Crystal	Symmetry	Functional	Density of states within about 0.4 eV of the Fermi level [states/eV per atom]
Au7Zn	Fm-3m	DFT (LDA)	0.319